Simulation summary

scalar-relativistic r²SCAN run on isolated neutral Rb–La atom pair, lowest electronic state found, the interaction energy over the bare nuclei's repulsion (remark: not checked against measurements) finished: V(r)/[Z₁Z₂e²/(4πε₀r)] at a separation of 0.8 Å = 0.0159, V(r)/[Z₁Z₂e²/(4πε₀r)] at a separation of 0.9 Å = 0.0116, V(r)/[Z₁Z₂e²/(4πε₀r)] at a separation of 1 Å = 0.00864
scalar-relativistic r²SCAN run on isolated neutral F–Pt atom pair, lowest electronic state found, the interaction energy over the bare nuclei's repulsion (remark: not checked against measurements; lacks spin-orbit coupling, which matters here) finished: V(r)/[Z₁Z₂e²/(4πε₀r)] at a separation of 0.8 Å = 0.0147, V(r)/[Z₁Z₂e²/(4πε₀r)] at a separation of 0.9 Å = 0.00987, V(r)/[Z₁Z₂e²/(4πε₀r)] at a separation of 1 Å = 0.00650, V(r)/[Z₁Z₂e²/(4πε₀r)] at a separation of 1.1 Å = 0.00409, V(r)/[Z₁Z₂e²/(4πε₀r)] at a separation of 1.2 Å = 0.00239, V(r)/[Z₁Z₂e²/(4πε₀r)] at a separation of 1.3 Å = 0.00122
scalar-relativistic r²SCAN run on isolated neutral Ge–Cs atom pair, lowest electronic state found, the interaction energy over the bare nuclei's repulsion (remark: not checked against measurements) finished: V(r)/[Z₁Z₂e²/(4πε₀r)] at a separation of 1.3 Å = 0.00328, V(r)/[Z₁Z₂e²/(4πε₀r)] at a separation of 1.4 Å = 0.00244, V(r)/[Z₁Z₂e²/(4πε₀r)] at a separation of 1.5 Å = 0.00181, V(r)/[Z₁Z₂e²/(4πε₀r)] at a separation of 1.6 Å = 0.00133, V(r)/[Z₁Z₂e²/(4πε₀r)] at a separation of 1.8 Å = 0.000692, V(r)/[Z₁Z₂e²/(4πε₀r)] at a separation of 2 Å = 0.000337
scalar-relativistic r²SCAN run on an isolated pair of neutral P and Ag atoms, lowest electronic state found, the interaction energy over the bare nuclei's repulsion (remark: not checked against measurements) finished: V(r)/[Z₁Z₂e²/(4πε₀r)] at a separation of 2 Å = -0.000243, V(r)/[Z₁Z₂e²/(4πε₀r)] at a separation of 2.2 Å = -0.000395
scalar-relativistic r²SCAN run on isolated neutral Ti–W atom pair, lowest electronic state found, the interaction energy over the bare nuclei's repulsion (remark: not checked against measurements; r2SCAN's free Ti atom has a configuration that isn't the lowest in CCSD(T); lacks spin-orbit coupling, which matters here) finished: V(r)/[Z₁Z₂e²/(4πε₀r)] at a separation of 1 Å = 0.00534, V(r)/[Z₁Z₂e²/(4πε₀r)] at a separation of 1.1 Å = 0.00348, V(r)/[Z₁Z₂e²/(4πε₀r)] at a separation of 1.2 Å = 0.00221, V(r)/[Z₁Z₂e²/(4πε₀r)] at a separation of 1.3 Å = 0.00134, V(r)/[Z₁Z₂e²/(4πε₀r)] at a separation of 1.4 Å = 0.000753, V(r)/[Z₁Z₂e²/(4πε₀r)] at a separation of 1.5 Å = 0.000361
scalar-relativistic r²SCAN run on isolated neutral Fe–Y atom pair, lowest electronic state found, the interaction energy over the bare nuclei's repulsion (remark: not checked against measurements) finished: V(r)/[Z₁Z₂e²/(4πε₀r)] at a separation of 0.6 Å = 0.0380, V(r)/[Z₁Z₂e²/(4πε₀r)] at a separation of 0.7 Å = 0.0253, V(r)/[Z₁Z₂e²/(4πε₀r)] at a separation of 0.8 Å = 0.0161, V(r)/[Z₁Z₂e²/(4πε₀r)] at a separation of 0.9 Å = 0.0103, V(r)/[Z₁Z₂e²/(4πε₀r)] at a separation of 1 Å = 0.00669, V(r)/[Z₁Z₂e²/(4πε₀r)] at a separation of 1.1 Å = 0.00432
scalar-relativistic r²SCAN run on isolated neutral Mn–Ge atom pair, lowest electronic state found, the interaction energy over the bare nuclei's repulsion (remark: not checked against measurements) finished: V(r)/[Z₁Z₂e²/(4πε₀r)] at a separation of 2 Å = -0.000266, V(r)/[Z₁Z₂e²/(4πε₀r)] at a separation of 2.2 Å = -0.000421
scalar-relativistic r²SCAN run on isolated neutral Co–Ru atom pair, lowest electronic state found, the interaction energy over the bare nuclei's repulsion (remark: not checked against measurements; r2SCAN's free Co atom has a configuration that isn't the lowest in CCSD(T)) finished: V(r)/[Z₁Z₂e²/(4πε₀r)] at a separation of 1.5 Å = 0.000466, V(r)/[Z₁Z₂e²/(4πε₀r)] at a separation of 1.6 Å = 0.000179, V(r)/[Z₁Z₂e²/(4πε₀r)] at a separation of 1.8 Å = -0.000169, V(r)/[Z₁Z₂e²/(4πε₀r)] at a separation of 2 Å = -0.000312
scalar-relativistic r²SCAN run on isolated neutral B–Lu atom pair, lowest electronic state found, the interaction energy over the bare nuclei's repulsion (remark: not checked against measurements) finished: V(r)/[Z₁Z₂e²/(4πε₀r)] at a separation of 1.6 Å = 0.000449, V(r)/[Z₁Z₂e²/(4πε₀r)] at a separation of 1.8 Å = -0.000345, V(r)/[Z₁Z₂e²/(4πε₀r)] at a separation of 2 Å = -0.000892
scalar-relativistic r²SCAN run on isolated neutral Si–Ti atom pair, lowest electronic state found, the interaction energy over the bare nuclei's repulsion (remark: not checked against measurements) finished: V(r)/[Z₁Z₂e²/(4πε₀r)] at a separation of 0.45 Å = 0.0936, V(r)/[Z₁Z₂e²/(4πε₀r)] at a separation of 0.5 Å = 0.0772, V(r)/[Z₁Z₂e²/(4πε₀r)] at a separation of 0.6 Å = 0.0553, V(r)/[Z₁Z₂e²/(4πε₀r)] at a separation of 0.7 Å = 0.0419
scalar-relativistic r²SCAN run on an isolated pair of neutral Ar and Fe atoms, lowest electronic state found, the interaction energy over the bare nuclei's repulsion (remark: not checked against measurements) finished: V(r)/[Z₁Z₂e²/(4πε₀r)] at a separation of 1.1 Å = 0.00733, V(r)/[Z₁Z₂e²/(4πε₀r)] at a separation of 1.2 Å = 0.00534, V(r)/[Z₁Z₂e²/(4πε₀r)] at a separation of 1.3 Å = 0.00384, V(r)/[Z₁Z₂e²/(4πε₀r)] at a separation of 1.4 Å = 0.00275, V(r)/[Z₁Z₂e²/(4πε₀r)] at a separation of 1.5 Å = 0.00198, V(r)/[Z₁Z₂e²/(4πε₀r)] at a separation of 1.6 Å = 0.00144
scalar-relativistic r²SCAN run on isolated neutral Cd–Xe atom pair, lowest electronic state found, the interaction energy over the bare nuclei's repulsion (remark: not checked against measurements) finished: V(r)/[Z₁Z₂e²/(4πε₀r)] at a separation of 2.4 Å = 0.000147, V(r)/[Z₁Z₂e²/(4πε₀r)] at a separation of 2.6 Å = 8.97e-05, V(r)/[Z₁Z₂e²/(4πε₀r)] at a separation of 2.8 Å = 5.44e-05, V(r)/[Z₁Z₂e²/(4πε₀r)] at a separation of 3 Å = 3.23e-05, V(r)/[Z₁Z₂e²/(4πε₀r)] at a separation of 3.25 Å = 1.6e-05, V(r)/[Z₁Z₂e²/(4πε₀r)] at a separation of 3.5 Å = 7.14e-06
scalar-relativistic r²SCAN run on isolated neutral Cr–Bi atom pair, lowest electronic state found, the interaction energy over the bare nuclei's repulsion (remark: not checked against measurements; lacks spin-orbit coupling, which matters here) finished: V(r)/[Z₁Z₂e²/(4πε₀r)] at a separation of 1.1 Å = 0.00514, V(r)/[Z₁Z₂e²/(4πε₀r)] at a separation of 1.2 Å = 0.00375, V(r)/[Z₁Z₂e²/(4πε₀r)] at a separation of 1.3 Å = 0.00269, V(r)/[Z₁Z₂e²/(4πε₀r)] at a separation of 1.4 Å = 0.00194, V(r)/[Z₁Z₂e²/(4πε₀r)] at a separation of 1.5 Å = 0.00137, V(r)/[Z₁Z₂e²/(4πε₀r)] at a separation of 1.6 Å = 0.000957
scalar-relativistic r²SCAN run on an isolated pair of neutral Co and W atoms, lowest electronic state found, the interaction energy over the bare nuclei's repulsion (remark: not checked against measurements) finished: V(r)/[Z₁Z₂e²/(4πε₀r)] at a separation of 0.7 Å = 0.0170, V(r)/[Z₁Z₂e²/(4πε₀r)] at a separation of 0.8 Å = 0.0107, V(r)/[Z₁Z₂e²/(4πε₀r)] at a separation of 0.9 Å = 0.00690
scalar-relativistic r²SCAN run on isolated neutral H–O atom pair, lowest electronic state found, the interaction energy over the bare nuclei's repulsion (remark: not checked against measurements) finished: V(r)/[Z₁Z₂e²/(4πε₀r)] at a separation of 0.25 Å = 0.319, V(r)/[Z₁Z₂e²/(4πε₀r)] at a separation of 0.3 Å = 0.250, V(r)/[Z₁Z₂e²/(4πε₀r)] at a separation of 0.35 Å = 0.192, V(r)/[Z₁Z₂e²/(4πε₀r)] at a separation of 0.4 Å = 0.144, V(r)/[Z₁Z₂e²/(4πε₀r)] at a separation of 0.45 Å = 0.104, V(r)/[Z₁Z₂e²/(4πε₀r)] at a separation of 0.5 Å = 0.0713
scalar-relativistic r²SCAN run on isolated neutral Ne–Tc atom pair, lowest electronic state found, the interaction energy over the bare nuclei's repulsion (remark: not checked against measurements; r2SCAN's free Tc atom has a configuration that isn't the lowest in CCSD(T)) finished: V(r)/[Z₁Z₂e²/(4πε₀r)] at a separation of 0.8 Å = 0.0211, V(r)/[Z₁Z₂e²/(4πε₀r)] at a separation of 0.9 Å = 0.0152, V(r)/[Z₁Z₂e²/(4πε₀r)] at a separation of 1 Å = 0.0111, V(r)/[Z₁Z₂e²/(4πε₀r)] at a separation of 1.1 Å = 0.00813, V(r)/[Z₁Z₂e²/(4πε₀r)] at a separation of 1.2 Å = 0.00582, V(r)/[Z₁Z₂e²/(4πε₀r)] at a separation of 1.3 Å = 0.00409
scalar-relativistic r²SCAN run on isolated neutral Be–Mn atom pair, lowest electronic state found, the interaction energy over the bare nuclei's repulsion (remark: not checked against measurements) finished: V(r)/[Z₁Z₂e²/(4πε₀r)] at a separation of 0.35 Å = 0.150, V(r)/[Z₁Z₂e²/(4πε₀r)] at a separation of 0.4 Å = 0.122, V(r)/[Z₁Z₂e²/(4πε₀r)] at a separation of 0.45 Å = 0.101, V(r)/[Z₁Z₂e²/(4πε₀r)] at a separation of 0.5 Å = 0.0841, V(r)/[Z₁Z₂e²/(4πε₀r)] at a separation of 0.6 Å = 0.0586, V(r)/[Z₁Z₂e²/(4πε₀r)] at a separation of 0.7 Å = 0.0396
scalar-relativistic r²SCAN run on isolated neutral Rb–Hf atom pair, lowest electronic state found, the interaction energy over the bare nuclei's repulsion (remark: not checked against measurements; lacks spin-orbit coupling, which matters here) finished: V(r)/[Z₁Z₂e²/(4πε₀r)] at a separation of 3 Å = -1.89e-05
scalar-relativistic r²SCAN run on an isolated pair of neutral S and Br atoms, lowest electronic state found, the interaction energy over the bare nuclei's repulsion (remark: not checked against measurements) finished: V(r)/[Z₁Z₂e²/(4πε₀r)] at a separation of 1.1 Å = 0.00940, V(r)/[Z₁Z₂e²/(4πε₀r)] at a separation of 1.2 Å = 0.00650, V(r)/[Z₁Z₂e²/(4πε₀r)] at a separation of 1.3 Å = 0.00430, V(r)/[Z₁Z₂e²/(4πε₀r)] at a separation of 1.4 Å = 0.00269, V(r)/[Z₁Z₂e²/(4πε₀r)] at a separation of 1.5 Å = 0.00152, V(r)/[Z₁Z₂e²/(4πε₀r)] at a separation of 1.6 Å = 0.000703
scalar-relativistic r²SCAN run on isolated neutral B–La atom pair, lowest electronic state found, the interaction energy over the bare nuclei's repulsion (remark: not checked against measurements; r2SCAN's free La atom has a configuration that isn't the lowest in CCSD(T)) finished: V(r)/[Z₁Z₂e²/(4πε₀r)] at a separation of 0.8 Å = 0.0258, V(r)/[Z₁Z₂e²/(4πε₀r)] at a separation of 0.9 Å = 0.0187, V(r)/[Z₁Z₂e²/(4πε₀r)] at a separation of 1 Å = 0.0132, V(r)/[Z₁Z₂e²/(4πε₀r)] at a separation of 1.1 Å = 0.00899, V(r)/[Z₁Z₂e²/(4πε₀r)] at a separation of 1.2 Å = 0.00589, V(r)/[Z₁Z₂e²/(4πε₀r)] at a separation of 1.3 Å = 0.00370
scalar-relativistic r²SCAN run on isolated neutral Fe–Pt atom pair, lowest electronic state found, the interaction energy over the bare nuclei's repulsion (remark: not checked against measurements; lacks spin-orbit coupling, which matters here) finished: V(r)/[Z₁Z₂e²/(4πε₀r)] at a separation of 1.6 Å = 0.000234, V(r)/[Z₁Z₂e²/(4πε₀r)] at a separation of 1.8 Å = -8.24e-05, V(r)/[Z₁Z₂e²/(4πε₀r)] at a separation of 2 Å = -0.000224
scalar-relativistic r²SCAN run on an isolated pair of neutral O and Ne atoms, lowest electronic state found, the interaction energy over the bare nuclei's repulsion (remark: not checked against measurements) finished: V(r)/[Z₁Z₂e²/(4πε₀r)] at a separation of 0.3 Å = 0.225, V(r)/[Z₁Z₂e²/(4πε₀r)] at a separation of 0.35 Å = 0.182, V(r)/[Z₁Z₂e²/(4πε₀r)] at a separation of 0.4 Å = 0.147, V(r)/[Z₁Z₂e²/(4πε₀r)] at a separation of 0.45 Å = 0.118, V(r)/[Z₁Z₂e²/(4πε₀r)] at a separation of 0.5 Å = 0.0948, V(r)/[Z₁Z₂e²/(4πε₀r)] at a separation of 0.6 Å = 0.0615
scalar-relativistic r²SCAN run on an isolated pair of neutral Br and Kr atoms, lowest electronic state found, the interaction energy over the bare nuclei's repulsion (remark: not checked against measurements) finished: V(r)/[Z₁Z₂e²/(4πε₀r)] at a separation of 0.7 Å = 0.0246, V(r)/[Z₁Z₂e²/(4πε₀r)] at a separation of 0.8 Å = 0.0172, V(r)/[Z₁Z₂e²/(4πε₀r)] at a separation of 0.9 Å = 0.0125, V(r)/[Z₁Z₂e²/(4πε₀r)] at a separation of 1 Å = 0.00935, V(r)/[Z₁Z₂e²/(4πε₀r)] at a separation of 1.1 Å = 0.00699, V(r)/[Z₁Z₂e²/(4πε₀r)] at a separation of 1.2 Å = 0.00519
scalar-relativistic r²SCAN run on an isolated pair of neutral As and Br atoms, lowest electronic state found, the interaction energy over the bare nuclei's repulsion (remark: not checked against measurements) finished: V(r)/[Z₁Z₂e²/(4πε₀r)] at a separation of 0.6 Å = 0.0379, V(r)/[Z₁Z₂e²/(4πε₀r)] at a separation of 0.7 Å = 0.0245, V(r)/[Z₁Z₂e²/(4πε₀r)] at a separation of 0.8 Å = 0.0163, V(r)/[Z₁Z₂e²/(4πε₀r)] at a separation of 0.9 Å = 0.0113, V(r)/[Z₁Z₂e²/(4πε₀r)] at a separation of 1 Å = 0.00808, V(r)/[Z₁Z₂e²/(4πε₀r)] at a separation of 1.1 Å = 0.00583
scalar-relativistic r²SCAN run on isolated neutral Al–Ca atom pair, lowest electronic state found, the interaction energy over the bare nuclei's repulsion (remark: not checked against measurements) finished: V(r)/[Z₁Z₂e²/(4πε₀r)] at a separation of 1.6 Å = 0.00361, V(r)/[Z₁Z₂e²/(4πε₀r)] at a separation of 1.8 Å = 0.00212, V(r)/[Z₁Z₂e²/(4πε₀r)] at a separation of 2 Å = 0.00105, V(r)/[Z₁Z₂e²/(4πε₀r)] at a separation of 2.2 Å = 0.000290, V(r)/[Z₁Z₂e²/(4πε₀r)] at a separation of 2.4 Å = -0.000204, V(r)/[Z₁Z₂e²/(4πε₀r)] at a separation of 2.6 Å = -0.000468
scalar-relativistic r²SCAN run on isolated neutral Si–Os atom pair, lowest electronic state found, the interaction energy over the bare nuclei's repulsion (remark: not checked against measurements) finished: V(r)/[Z₁Z₂e²/(4πε₀r)] at a separation of 0.25 Å = 0.162, V(r)/[Z₁Z₂e²/(4πε₀r)] at a separation of 0.3 Å = 0.124, V(r)/[Z₁Z₂e²/(4πε₀r)] at a separation of 0.35 Å = 0.0969, V(r)/[Z₁Z₂e²/(4πε₀r)] at a separation of 0.4 Å = 0.0770, V(r)/[Z₁Z₂e²/(4πε₀r)] at a separation of 0.45 Å = 0.0615, V(r)/[Z₁Z₂e²/(4πε₀r)] at a separation of 0.5 Å = 0.0493
scalar-relativistic r²SCAN run on isolated neutral Mo–Os atom pair, lowest electronic state found, the interaction energy over the bare nuclei's repulsion (remark: not checked against measurements) finished: V(r)/[Z₁Z₂e²/(4πε₀r)] at a separation of 0.8 Å = 0.0113, V(r)/[Z₁Z₂e²/(4πε₀r)] at a separation of 0.9 Å = 0.00745, V(r)/[Z₁Z₂e²/(4πε₀r)] at a separation of 1 Å = 0.00492
scalar-relativistic r²SCAN run on an isolated pair of neutral Li and Mn atoms, lowest electronic state found, the interaction energy over the bare nuclei's repulsion (remark: not checked against measurements) finished: V(r)/[Z₁Z₂e²/(4πε₀r)] at a separation of 0.3 Å = 0.196, V(r)/[Z₁Z₂e²/(4πε₀r)] at a separation of 0.35 Å = 0.155, V(r)/[Z₁Z₂e²/(4πε₀r)] at a separation of 0.4 Å = 0.125, V(r)/[Z₁Z₂e²/(4πε₀r)] at a separation of 0.45 Å = 0.102, V(r)/[Z₁Z₂e²/(4πε₀r)] at a separation of 0.5 Å = 0.0847, V(r)/[Z₁Z₂e²/(4πε₀r)] at a separation of 0.6 Å = 0.0601
scalar-relativistic r²SCAN run on isolated neutral V–Ga atom pair, lowest electronic state found, the interaction energy over the bare nuclei's repulsion (remark: not checked against measurements; r2SCAN's free V atom has a configuration that isn't the lowest in CCSD(T)) finished: V(r)/[Z₁Z₂e²/(4πε₀r)] at a separation of 0.9 Å = 0.0130, V(r)/[Z₁Z₂e²/(4πε₀r)] at a separation of 1 Å = 0.00920, V(r)/[Z₁Z₂e²/(4πε₀r)] at a separation of 1.1 Å = 0.00642, V(r)/[Z₁Z₂e²/(4πε₀r)] at a separation of 1.2 Å = 0.00448, V(r)/[Z₁Z₂e²/(4πε₀r)] at a separation of 1.3 Å = 0.00315, V(r)/[Z₁Z₂e²/(4πε₀r)] at a separation of 1.4 Å = 0.00221
scalar-relativistic r²SCAN run on isolated neutral Te–Cs atom pair, lowest electronic state found, the interaction energy over the bare nuclei's repulsion (remark: not checked against measurements) finished: V(r)/[Z₁Z₂e²/(4πε₀r)] at a separation of 0.8 Å = 0.0156, V(r)/[Z₁Z₂e²/(4πε₀r)] at a separation of 0.9 Å = 0.0113, V(r)/[Z₁Z₂e²/(4πε₀r)] at a separation of 1 Å = 0.00822, V(r)/[Z₁Z₂e²/(4πε₀r)] at a separation of 1.1 Å = 0.00609, V(r)/[Z₁Z₂e²/(4πε₀r)] at a separation of 1.2 Å = 0.00459, V(r)/[Z₁Z₂e²/(4πε₀r)] at a separation of 1.3 Å = 0.00350
scalar-relativistic r²SCAN run on isolated neutral Ca–Sc atom pair, lowest electronic state found, the interaction energy over the bare nuclei's repulsion (remark: not checked against measurements) finished: V(r)/[Z₁Z₂e²/(4πε₀r)] at a separation of 1.1 Å = 0.0105, V(r)/[Z₁Z₂e²/(4πε₀r)] at a separation of 1.2 Å = 0.00778, V(r)/[Z₁Z₂e²/(4πε₀r)] at a separation of 1.3 Å = 0.00575, V(r)/[Z₁Z₂e²/(4πε₀r)] at a separation of 1.4 Å = 0.00419, V(r)/[Z₁Z₂e²/(4πε₀r)] at a separation of 1.5 Å = 0.00302, V(r)/[Z₁Z₂e²/(4πε₀r)] at a separation of 1.6 Å = 0.00215
scalar-relativistic r²SCAN run on an isolated pair of neutral Ti and Sr atoms, lowest electronic state found, the interaction energy over the bare nuclei's repulsion (remark: not checked against measurements; r2SCAN's free Ti atom has a configuration that isn't the lowest in CCSD(T)) finished: V(r)/[Z₁Z₂e²/(4πε₀r)] at a separation of 0.9 Å = 0.0149, V(r)/[Z₁Z₂e²/(4πε₀r)] at a separation of 1 Å = 0.0107, V(r)/[Z₁Z₂e²/(4πε₀r)] at a separation of 1.1 Å = 0.00774, V(r)/[Z₁Z₂e²/(4πε₀r)] at a separation of 1.2 Å = 0.00557, V(r)/[Z₁Z₂e²/(4πε₀r)] at a separation of 1.3 Å = 0.00401, V(r)/[Z₁Z₂e²/(4πε₀r)] at a separation of 1.4 Å = 0.00288